| compound | symmetry | functional | result |
|---|---|---|---|
| La2MnAuN | P4/mmm, tetragonal | r2SCAN with spin–orbit coupling | orbital moments (spins along c, Mn) -0.021 μB; orbital moments (spins along c, Au) -0.004 μB; orbital moments (spins along [110], Mn) 0.006 μB |
| FePd6Pt2 | P4_2/mnm, tetragonal | r2SCAN with spin–orbit coupling | orbital moments (spins along c, Fe) 0.073 μB; orbital moments (spins along c, Pt) 0.153 μB; orbital moments (spins along a, Fe) 0.080 μB; orbital moments (spins along a, Pt) 0.135 μB |
| Rb3Gd(PO4)2 | P-3m1, trigonal | r2SCAN with spin–orbit coupling | orbital moments (spins along c, Gd) 0.016 μB; orbital moments (spins along a, Gd) 0.016 μB |
| olivine lithium manganese arsenate | - | r2SCAN with spin–orbit coupling | orbital moments (spins along a, Mn) 0.001 μB; orbital moments (spins along c, Mn) 0.002 μB |
| ScCo4Ga3 | P4/mmm, tetragonal | r2SCAN with spin–orbit coupling | orbital moments (spins along a, Co) 0.041 μB |
| CrFeNi2 | I-4m2, tetragonal | r2SCAN with spin–orbit coupling | orbital moments (spins along c, Cr) 0.003 μB; orbital moments (spins along c, Fe) 0.047 μB; orbital moments (spins along a, Cr) -0.002 μB; orbital moments (spins along a, Fe) 0.052 μB |
| Ba2Fe2Si2C | C2/m, monoclinic | r2SCAN with spin–orbit coupling | orbital moments (spins along [0.36 0 1], Fe) 0.025 μB; orbital moments (spins along [0.36 0 1], Si) -0.002 μB; orbital moments (spins along [1 0 0.07], Fe) 0.051 μB; orbital moments (spins along [1 0 0.07], Si) -0.002 μB |
| MnCoSi | P-62m | r2SCAN with spin–orbit coupling | orbital moments (spins along c, Mn) 0.020 μB; orbital moments (spins along c, Co) 0.038 μB; orbital moments (spins along a, Mn) 0.019 μB |
| MnNi4Zn | C2/m, monoclinic | r2SCAN with spin–orbit coupling | orbital moments (spins along [1 0 0.81], Mn) 0.014 μB; orbital moments (spins along [−0.14 0 1], Mn) 0.021 μB |
| TiFeCo6 | P4/mmm | r2SCAN with spin–orbit coupling | orbital moments (spins along c, Ti) -0.018 μB; orbital moments (spins along c, Fe) 0.053 μB; orbital moments (spins along a, Ti) -0.018 μB; orbital moments (spins along a, Fe) 0.053 μB |
| Zr4Co3Ru | Pmmm, orthorhombic | r2SCAN with spin–orbit coupling | orbital moments (spins along a, Ru) 0.008 μB |
| Cr4SnGeC2 | P-6m2, hexagonal | r2SCAN with spin–orbit coupling | orbital moments (spins along c, Ge) 0.004 μB; orbital moments (spins along a, Ge) 0.000 μB |
| RaRu2O6 | P-31m, trigonal | r2SCAN with spin–orbit coupling | orbital moments (spins along c, Ru) -0.011 μB; orbital moments (spins along b, Ru) -0.016 μB |
| Ti6Mn5Fe | Immm, orthorhombic | r2SCAN with spin–orbit coupling | orbital moments (spins along b, Fe) 0.031 μB; orbital moments (spins along c, Fe) 0.033 μB |
| Zr6MnP2 | P-62m, hexagonal | r2SCAN with spin–orbit coupling | orbital moments (spins along c, Mn) -0.004 μB; orbital moments (spins along [120], Mn) -0.008 μB |
| Cr2Rh6Pd | C2/m, monoclinic | r2SCAN with spin–orbit coupling | orbital moments (spins along [−0.62 0 1], Cr) 0.008 μB; orbital moments (spins along [1 0 0.84], Cr) 0.017 μB; orbital moments (spins along [1 0 0.84], Pd) 0.025 μB |
| Y2FeZn | P4/mmm | r2SCAN with spin–orbit coupling | orbital moments (spins along c, Y) -0.005 μB |
| MnFeZn2 | Cmmm, orthorhombic | r2SCAN with spin–orbit coupling | orbital moments (spins along b, Mn) 0.011 μB; orbital moments (spins along b, Fe) 0.049 μB; orbital moments (spins along b, Zn) -0.002 μB; orbital moments (spins along c, Mn) 0.010 μB; orbital moments (spins along c, Fe) 0.054 μB; orbital moments (spins along c, Zn) -0.003 μB |
| Ruddlesden-Popper dicalcium manganate | I4_1/acd, tetragonal | r2SCAN with spin–orbit coupling | orbital moments (spins along c, Mn) -0.015 μB; orbital moments (spins along a, Mn) -0.014 μB |
| Na2SrMnBr8 | P2/m, monoclinic | r2SCAN with spin–orbit coupling | orbital moments (spins along [0.82 0 1], Mn) 0.044 μB |
| VW2MnB4 | Pmm2, orthorhombic | r2SCAN with spin–orbit coupling | orbital moments (spins along b, V) 0.015 μB |
| NbFeSi | Pnma, orthorhombic | r2SCAN with spin–orbit coupling | orbital moments (spins along b, Nb) -0.002 μB; orbital moments (spins along b, Fe) 0.068 μB; orbital moments (spins along a, Nb) -0.002 μB; orbital moments (spins along a, Fe) 0.064 μB |
| A15 trichromium silicide | - | r2SCAN with spin–orbit coupling | orbital moments (spins along [110], Cr) -0.001 μB |
| NaVSi2O6 pyroxene | - | r2SCAN with spin–orbit coupling | orbital moments (spins along [2 0 −1], V) -0.039 μB |